Computed values

Formula & Case & Method & Remark & Result \\
\hline
α-cristobalite SiO₂(101) slab bearing 4.9 single silanols (≡Si-OH) per square nanometer of surface & band of the antisymmetric Al-Cl stretch of Cl bonded to Al (mixed with the Al-O stretch of OH bonded to Al and Si; one mode per cell) at the reacting site after the step O-SiMe3* + AlCl3 → O-AlCl2* + SiMe3Cl (earlier: SiMe3(NMe2) binds at O-H and loses NMe2 as HNMe2), 1.6 nm² surface cell & DFT-PBEsol & not checked against measurements; the product may have lower forms; less sure, as it couples to atoms that were held; rough, from few k-points & IR band intensity per simulation cell (sum over both field directions parallel to the surface) 130 km/mol \\
clean Ru(0001) & band of the N-C stretch of CH3 bonded to N (mixed with the N-C stretch of CH2 bonded to N and Ru; one mode per cell) at the reacting site after the step NMe2* → MeN=CH2* + H* (earlier: NMe2 is adsorbed alone), 1.0 nm² surface cell & DFT-PBEsol & not checked against measurements; the product may have lower forms & infrared intensity per cell for polarization perpendicular to the surface 2.8 km/mol \\
amorphous InGaZnO4 with 6.9 OH per nm² & band of the bend of OH bonded to two Zn (the lower in wavenumber of 2 such; one mode per cell) at the reacting site before the step O-SiH3* + H2O → O-SiH2(OH)* + H2 (earlier: SiH3(NiPr2) binds at O-H and loses NiPr2 as HNiPr2), 1.2 nm² cell & DFT-PBEsol & not checked against measurements; one small patch, and a learned potential made the glass; rough, from few k-points & IR band intensity per simulation cell (sum over both field directions parallel to the surface) 70 km/mol \\
Si₃N₄ (amorphous, surface NH₂: 4.3 nm⁻², surface NH: 4.3 nm⁻²) & band of the antisymmetric N-H stretch of NH2 bonded to Si (the lower in wavenumber of 2 such; one mode per cell) at the reacting site before the step N-H* + SiMe3(NMe2) → N-SiMe3* + HNMe2, 1.2 nm² surface cell & DFT-PBEsol & not checked against measurements; one small patch, and a learned potential made the glass & infrared intensity per cell for polarization perpendicular to the surface 1.0 km/mol \\
Si(100)-(2×1) with coadsorbed NH₂ and H (one pair per dimer, all NH₂ along one edge of the dimer row) & band of the Si-N stretch of NH2 bonded to Hf and Si (one mode per cell) at the reacting site after the step N-H* + Hf(NEtMe)4 → N-Hf(NEtMe)3* + HNEtMe, 1.2 nm² surface cell & r2SCAN+rVV10 & not checked against measurements; the product may have lower forms & infrared intensity per cell for polarization perpendicular to the surface 21 km/mol \\
AlN(10-10), with one NH2 on each top Al and one H on each top N & band of the bend of NH bonded to three Al (the highest in wavenumber of 4 such; one mode per cell) at the reacting site before the step N-H* + N-Hf(NH2)3* → (N)2Hf(NH2)2* + NH3 (earlier: HfCl4 binds at N-H and loses Cl as HCl, then NH3 replaces the grafted group's Cl with NH2, releasing HCl (three times)), 0.9 nm² cell & r2SCAN+rVV10 & not checked against measurements & infrared intensity per cell for polarization perpendicular to the surface 0.0 km/mol \\
hydroxylated (1̄11) face of monoclinic-phase HfO₂ with singly coordinated OH at 2.3 nm⁻² and bridging OH at 2.3 nm⁻² & band of the C-C stretch of CH3 bonded to C (mixed with the rock of CH3 bonded to C; bend of CH bonded to two C and Ru; the lower in wavenumber of 2 such; one mode per cell) at the reacting site after the step O-H* + Ru(EtCp)(dmpd) → O-Ru(EtCp)* + Hdmpd (dmpd = 2,4-dimethylpentadienyl), 1.3 nm² surface cell & DFT-PBEsol & not checked against measurements; the product may have lower forms & infrared intensity per cell for polarization perpendicular to the surface 0.1 km/mol \\
bare Mo(110) & band of the symmetric Mo-N stretch of N bonded to C and three Mo (mixed with the motion of the slab's own bonds; one mode per cell) at the reacting site after the step NMe2* → NMe* + CH3* (earlier: NMe2 is adsorbed alone), 1.1 nm² cell & DFT-PBEsol & not checked against measurements; the product may have lower forms & infrared intensity per cell for polarization perpendicular to the surface 0.1 km/mol \\
Ge(100)-(2×1) with coadsorbed OH and H (one pair per dimer, all OH along one edge of the dimer row) & band of the torsion of OH bonded to Ge (the lower in wavenumber of 2 such; one mode per cell) at the reacting site after the step O-H* + SiMe3(NMe2) → O-SiMe3* + HNMe2, 1.3 nm² surface cell & r2SCAN+rVV10 & not checked against measurements; the product may have lower forms & infrared intensity per cell for polarization perpendicular to the surface 2.9 km/mol \\
clean Cu(110) & band of the rock of CH3 bonded to N (mixed with the antisymmetric N-C stretch of CH3 bonded to N; the 4th highest in wavenumber of 4 such; one mode per cell) at the reacting site after the step SiMe3(NMe2) → SiMe3* + NMe2*, 1.1 nm² surface cell & DFT-PBEsol & not checked against measurements; the product may have lower forms & infrared intensity per cell for polarization perpendicular to the surface 0.0 km/mol \\
Al₂O₃(0001) (α phase, bare surface) & band of the antisymmetric Al-O stretch of O bonded to three Al and Mo (mixed with the Al-F stretch of F bonded to Al and Mo; the lower in wavenumber of 2 such; one mode per cell) at the reacting site after the step MoF6 → MoF5* + F*, 1.4 nm² surface cell & DFT-PBEsol & not checked against measurements; the product may have lower forms; less sure, as it couples to atoms that were held; rough, from few k-points & IR band intensity per simulation cell (sum over both field directions parallel to the surface) 430 km/mol \\